Simulation summary

HSEsol predicts that Co5Rh4Ru (P4/mmm, tetragonal) has a magnetic moment per atom of 1.8 μB/atom.